Simulation summary

With PBEsol, we obtain for Sr2SbTaO6 in No. 225 (at 6 GPa) an enthalpy relative to the R-3 phase of 107.8 meV/atom.